DFT results

formula	space group	case	functional	V/N [Å^3/atom]
HfSnS2Se2	P3m1	-	rev-vdW-DF2	24
ordered Sc0.5In0.5N	R-3m	-2% biaxial strain in the (0001) plane	MACE-MPA-0 (machine-learned potential)	12